Calculated properties

DFT-LDA run on W2S3Te [P3m1] finished: hole effective mass m_h* harmonically averaged over directions = 0.779 m_e
DFT (PBE) run on CaI2, sheet finished: CBM depth below vacuum = 2.6 eV